According to r²SCAN, CaReN3 (C2/c, monoclinic) has a formation energy from the elements of -0.70 eV/atom. At the r²SCAN level, Ti5TaC3 (C2/m, monoclinic) shows a formation energy from the elements of -0.70 eV/atom. According to r²SCAN, Ti2SnO6 (P4_2/mnm, tetragonal) has a formation energy from the elements of -2.81 eV/atom. According to r²SCAN, Hf3AlGe5 (Amm2) has a formation energy from the elements of -0.51 eV/atom. According to HSE06, Mg3ZnSe4 (P-43m, cubic) has a formation energy from the elements of -1.27 eV/atom. According to r²SCAN, Sr4MoO6 (R-3c, rhombohedral) has a formation energy from the elements of -2.78 eV/atom. According to r²SCAN, Ag2Al5 (R-3m, rhombohedral) has a formation energy from the elements of -0.01 eV/atom. At the r²SCAN level, HfZrN2 (R-3m, rhombohedral) shows a formation energy from the elements of -1.94 eV/atom.